Within HSE06 ΔSCF on r2SCAN+rVV10 geometries, an O atom (bonded to H and C; donating an H bond to F) of intact adsorbed acetylacetone (enol) on fluorinated (-111) surface of monoclinic HfO2 with 18.3 F atoms per nm² (adsorbed at a surface density of 0.76 × 10¹⁴ per cm²) (remark: its lab check passed, but had no case like this; the surface is metastable, as it has a lower form; a bond of the surface opens) is found to have an O 1s binding energy (referenced to the vacuum level of the adsorbate-free surface, calibrated to one measured line) of 540.97 eV and a binding energy offset of the oxygen 1s photoemission peak from the substrate's own peak of 3.02 eV.
gaseous YCl2(NCO)⁻ (doublet, anion of: dichloro(isocyanato)yttrium) was studied in ωB97X-D3(BJ), where its distance from central Y to ligand Cl equals 2.508 Å, its R_Y–N equals 2.214 Å, its ∠Cl–Y–Cl equals 115 deg, its smallest Cl–Y–N valence angle equals 113 deg and its widest Cl–Y–N angle equals 114 deg.
Within DD-RSH-CAM, the Au_{Si} defect in alpha-silicon nitride (substitutional on Wyckoff letter c (multiplicity 6), nitrogen coordination number 4, mean neighbour distance 1.74 Å) (remark: a further charge may be stable) is found to have a lower limit of the stable charge states of -3 e.
Within r2SCAN+rVV10, the reaction RuO4 → RuO3* + O* at a full inhibitor layer of butanal (bound by butanal → C4H7O* + ½ H2; 3.8 per nm²) on clean ruthenium (0001) surface (1.57 nm² supercell) (remark: not checked against measurements; the inhibitors move aside, over an unknown barrier) is found to have an E(adsorbed products) − E(separated reactants) of -3.69 eV.
Within HSE06-D3(BJ)//r2SCAN+rVV10, the reaction GeH2* → GeH* + H* (decomposition of an adsorbed fragment; the group's H moves to a surface Ge atom that is bonded to its site) bridging neighbouring atoms of two dimers in one row (Si and Si) on otherwise clean Si0.5Ge0.5(001)-2×1, strained to the lattice of Si (−2.0%) (2.36 nm² cell) (remark: r2SCAN+rVV10 missed its lab check on barriers; a state with two lone dangling bonds may have a lower, spin-polarized form; one random arrangement of the alloy; other bonds change too) is found to have an energy barrier of the reverse step of 1.16 eV.
Mo substituting for Al at the Σ5 (210)[001] symmetric tilt grain boundary in L12 Al3Sc (areal solute density 2.68 atoms/nm²) was studied in PBEsol + Landauer transport (remark: the same calculation in r2SCAN missed its lab check on pure metals' clean boundaries; may not be converged), where its excess specific resistance relative to the clean boundary equals 1.22 fΩ m², its areal resistance equals 2.70 fΩ m², its ⟨R⟩, average electron reflection probability equals 60.9 % and its area-normalized Landauer conductance equals 0.2260 ×10¹⁵ S/m².
the gas-phase ion-pair formation e⁻ + La(OH) → La⁺ + OH⁻ + e⁻ was studied in ωB97M-V//ωB97X-D3(BJ) (remark: not checked against measurements; an atom's spin-orbit lowering may be too small), where its thermochemical threshold at 0 K equals 9.19 eV.
The reaction Mg(C5H5)2(g) → MgC5H5* + C5H5* (dissociative adsorption; MgC5H5 goes to the N atom and C5H5 to the Ga atom) at two top atoms that surface each other across a trough (bare Ga and bare N) on adsorbate-free GaN(10-10) (1.32 nm² surface cell) was studied in transition-state theory on r2SCAN+rVV10 (remark: this method missed its lab check on barriers; a higher saddle may lie on the way; a lower path may exist; crowded by its periodic images; the saddle covers only a later part of the step), where its log10(k/s⁻¹) from the start of the reaction path at 700 °C equals 10.8, its log10(k/s⁻¹) from the start of the reaction path at 900 °C equals 11.2 and its log10(k/s⁻¹) from the start of the reaction path at 1100 °C equals 11.4.
Within scalar-relativistic MP2, a two-atom system of uncharged Ba and Pt in free space (lowest-energy state found, zero impact parameter, as a function of c.m. collision energy) (remark: not checked against measurements; lacks spin-orbit coupling, which matters here) is found to have a r_min at 1 eV of 1.848 Å, a r_min at 3 eV of 1.797 Å, a r_min at 10 eV of 1.678 Å, a r_min at 30 eV of 1.502 Å and a r_min at 100 eV of 1.260 Å.
Within PBEsol (partly with r2SCAN force constants) + T-matrix and Boltzmann transport, the Ta_{C} defect in 3C-silicon carbide (relaxed off-site Ta, interstitial–vacancy-like configuration, defect charge +3, excluding scattering by free electrons and holes) (remark: the same calculation in r2SCAN missed its lab check on dopants that give free carriers; the defect's scattering is probably a little low; may not be converged in the phonon mesh) is found to have a κL at room temperature with 1 × 10¹⁷ defects/cm³ of 475 W/m-K, a κL at room temperature with 1 × 10¹⁸ defects/cm³ of 426 W/m-K, a phonon contribution to the thermal conductivity at room temperature with 1 × 10¹⁹ defects per cm³ of 278 W/m-K and a κL at room temperature with 1 × 10²⁰ defects/cm³ of 104 W/m-K.
the gas-phase reaction AsH2(OEt) → AsH2(OH) + C2H4 was studied in transition-state theory on PBE0-D3(BJ) (remark: not checked against measurements), where its log10[k∞(200 °C)/s⁻¹] equals -14.3, its log10[k∞(300 °C)/s⁻¹] equals -9.3 and its log10[k∞(400 °C)/s⁻¹] equals -5.8.
polar orthorhombic (Pca21) HfO2 with Si on 6.25% of the cation sites (stress-free, one quasi-random Hf30Si2O64 cell, single domain, axis 1 the long one and 3 along the polarization as counted from fluorite) was studied in PBEsol (remark: not checked against measurements), where its 33 component of the piezoelectric stress tensor e equals -1.84 C/m², its 31 component of the piezoelectric stress tensor e equals -2.44 C/m², its 32 component of the piezoelectric stress tensor e equals -1.55 C/m², its 15 component of the piezoelectric stress tensor e equals -0.59 C/m² and its 24 component of the piezoelectric stress tensor e equals 0.86 C/m².